Simulation summary

Q: What does r2SCAN+rVV10 give for the reaction HfCl4 → HfCl3* + Cl* (dissociative adsorption) on bare monoclinic WO3(001) (1.08 nm² cell)?
A: The change in zero-point energy on adsorption, before reaction is 0.03 eV and the change in zero-point energy from the separated reactants to the product is 0.05 eV.

Task: estimate the r2SCAN+rVV10 result for the reaction In(CH3)3(g) → In(CH3)2* + CH3* (dissociative adsorption) at the two atoms of one dimer (bare As and bare As) on clean c(4×4)β-reconstructed AlAs(001) surface (mid-block dimer, 1.28 nm² cell).
Answer: ZPE contribution to the adsorption energy of the intact reactant 0.02 eV

Task: estimate the r2SCAN+rVV10 result for the etch step COF2(g) → COF (on 1 Cu and 1 O) + F (on 2 Cu), with the surface's Cu-Cu formed, and Cu-Cu, Cu-Cu, Cu-O and Cu-O parted (COF2 breaking its C-F bond) on unpassivated Cu2O(111) surface (in-plane supercell area: 1.24 nm2) (remark: the adsorbed state is a chemically bound adduct; the path starts from an adduct; the reference surface relaxed to a lower form; the surface is metastable, as it has a lower form).
Answer: ZPVE correction to the adsorption energy before reaction 0.02 eV

Q: What does r2SCAN+rVV10 give for the ligand transfer Cl* + Zn(C2H5)2 → C2H5* + ZnCl(C2H5), which hands C2H5 to a top Mg atom (originally bonded to 5 Cl) on MgCl2(10-14) (1.56 nm² cell)?
A: The ZPVE correction to the adsorption energy before reaction is 0 eV.

Q: What does r2SCAN+rVV10 give for the etch step (*NH)2(*O)SiF + H(g) → (*NH)2SiHF + *O• (H• breaking the Si-O back bond, from the Si side; NH in place of two of the site's O neighbours) on α-cristobalite SiO2(101) surface with 4.9 single silanols/nm² (lateral cell size: 1.63 nm²)?
A: The change in zero-point energy upon adsorption, before reaction is 0.03 eV and the ΔZPE_rxn (separated reactants → product) is 0.17 eV.